With DFT-LDA, we obtain for KLi2BN2 [I4/mmm, no. 139] (+1.5% biaxial strain in the (110) plane, other dimensions held) (remark: without LO-TO splitting) a highest phonon wavenumber at q = 0 (without LO–TO splitting) of 1697 1/cm.
Calculations on the lead magnesium selenide PbMgSe2 [P3m1, no. 156] (at 2 GPa) with r²SCAN yield a lattice parameter along the a axis of 4.184 Å, a cell parameter along the c axis of 8.037 Å, a volumetric mass density of 5.308 g cm⁻³, an average nearest-neighbour interatomic distance of 2.626 Å and an average Mg-site bond length (4 nearest neighbors) of 2.548 Å.
Calculations on a two-dimensional structure of niobium tungsten sulfide NbW2S6 (+2.4% uniaxial strain along a shortest lattice vector, other dimensions held) with GGA-PBEsol yield a density of states within about 0.2 eV of the Fermi energy of 0.304 states/eV per atom.
Calculations on Ge5SiN8 [R-3m, no. 166] with PBE0@PBE yield a calculated minimum direct band gap of 4.110 eV.